DFT results

Ga2O3 (C2/m) (β-gallia-type structure, axes b < c < a, β = 104°, in biaxial tension in (001), equal strains in the plane, free along its normal) was studied in HSE06 on r²SCAN geometries (remark: not checked against measurements; in r2SCAN an instability sets in before the peak), where its ideal strength under biaxial loading estimated at the strain where the r2SCAN stress–strain curve peaks equals 27.5 GPa.
Within HSE06 on r²SCAN geometries, SiO2 (#152) (α-quartz type, equibiaxial tensile strain in the (11-20) plane, relaxed along the plane normal) (remark: not checked against measurements; in r2SCAN an instability sets in before the peak) is found to have an ideal strength under biaxial loading estimated at the strain where the r2SCAN stress–strain curve peaks of 44.1 GPa.
LiNbO3 (#161) (LiNbO3-type phase, biaxial tension in (10-10), ε_xx = ε_yy, σ_zz = 0, z normal to the plane) was studied in PBEsol (remark: not checked against measurements), where its ideal biaxial strength (first maximum of the true stress) equals 10.0 GPa and its in-plane equibiaxial strain ΔL/L_0 at the stress peak equals 7.2 %.
Ir (#225) (stretched equally in all directions within (110), thickness unconstrained) was studied in r2SCAN (remark: not checked against measurements; in r2SCAN an instability sets in before the peak), where its ideal biaxial strength (first maximum of the true stress) equals 51.0 GPa, its in-plane equibiaxial strain ΔL/L_0 at the stress peak equals 14 % and its ideal-strength-to-biaxial-modulus ratio equals 0.063.
TaN (#187) (WC-type phase, biaxial tension in (10-10), ε_xx = ε_yy, σ_zz = 0, z normal to the plane) was studied in RPBE (remark: not checked against measurements), where its ideal biaxial strength (first maximum of the true stress) equals 51.0 GPa and its in-plane equibiaxial strain ΔL/L_0 at the stress peak equals 15 %.
Within PBEsol, GaN (#186) (wurtzite, equibiaxial tensile strain in the (0001) plane, out-of-plane stress relaxed) (remark: not checked against measurements) is found to have an ideal biaxial strength (first maximum of the true stress) of 30.9 GPa and an in-plane equibiaxial strain ΔL/L_0 at the stress peak of 14 %.
Ru (P63/mmc) (in biaxial tension in (10-10), equal strains in the plane, free along its normal) was studied in PBEsol (remark: not checked against measurements; in r2SCAN an instability sets in before the peak), where its ideal biaxial strength (first maximum of the true stress) equals 46.3 GPa and its in-plane equibiaxial strain ΔL/L_0 at the stress peak equals 13.1 %.
Rh (#225) (stretched equally in all directions within (100), thickness unconstrained) was studied in PBEsol (remark: not checked against measurements; in r2SCAN an instability sets in before the peak), where its ideal biaxial strength (first maximum of the true stress) equals 25.3 GPa and its in-plane equibiaxial strain ΔL/L_0 at the stress peak equals 9.5 %.
Within RPBE, NiAl (#221) (stretched equally in all directions within (100), thickness unconstrained) (remark: not checked against measurements; in r2SCAN an instability sets in before the peak) is found to have an ideal biaxial strength (first maximum of the true stress) of 25.1 GPa and an in-plane equibiaxial strain ΔL/L_0 at the stress peak of 24 %.
GaAs (#216) (stretched equally in all directions within (110), thickness unconstrained) was studied in RPBE (remark: not checked against measurements), where its ideal biaxial strength (first maximum of the true stress) equals 9.39 GPa and its in-plane equibiaxial strain ΔL/L_0 at the stress peak equals 16 %.
Within PBEsol, HfO2 (#14) (monoclinic baddeleyite, a < b < c, β = 100°, under (100) biaxial tension with equal in-plane strains and zero out-of-plane normal stress) (remark: not checked against measurements; the functionals may not fail in the same way) is found to have an ideal biaxial strength (first maximum of the true stress) of 15.4 GPa and an in-plane equibiaxial strain ΔL/L_0 at the stress peak of 5 %.
Within r2SCAN, MoSi2 (#139) (C11b structure, equibiaxial tension in the (001) plane, out-of-plane stress relaxed) (remark: not checked against measurements) is found to have an ideal biaxial strength (first maximum of the true stress) of 34.2 GPa, an in-plane equibiaxial strain ΔL/L_0 at the stress peak of 14 % and an ideal-strength-to-biaxial-modulus ratio of 0.068.
Within RPBE, AlN (#186) (wurtzite, equibiaxial tensile strain in the (10-10) plane, out-of-plane stress relaxed) (remark: not checked against measurements) is found to have an ideal biaxial strength (first maximum of the true stress) of 34.9 GPa and an in-plane equibiaxial strain ΔL/L_0 at the stress peak of 16 %.
Cu (#225) (stretched equally in all directions within (111), thickness unconstrained) was studied in r2SCAN (remark: not checked against measurements; in r2SCAN an instability sets in before the peak), where its ideal biaxial strength (first maximum of the true stress) equals 15.9 GPa, its in-plane equibiaxial strain ΔL/L_0 at the stress peak equals 14 % and its ideal-strength-to-biaxial-modulus ratio equals 0.051.
Within PBEsol, Si3N4 (#176) (beta-Si3N4 lattice, stretched by the same strain along two orthogonal axes in (10-10), thickness free to change) (remark: not checked against measurements; the crystal gives way abruptly) is found to have an ideal biaxial strength (first maximum of the true stress) of 37.7 GPa and an in-plane equibiaxial strain ΔL/L_0 at the stress peak of 11.8 %.
LiTaO3 (#161) (LiNbO3-type phase, biaxial tension in (10-10), ε_xx = ε_yy, σ_zz = 0, z normal to the plane) was studied in HSE06 on r²SCAN geometries (remark: not checked against measurements; in r2SCAN an instability sets in before the peak), where its ideal strength under biaxial loading estimated at the strain where the r2SCAN stress–strain curve peaks equals 12.2 GPa.
Within PBEsol, C (#227) (stretched equally in all directions within (100), thickness unconstrained) (remark: not checked against measurements) is found to have an ideal biaxial strength (first maximum of the true stress) of 115.3 GPa and an in-plane equibiaxial strain ΔL/L_0 at the stress peak of 26 %.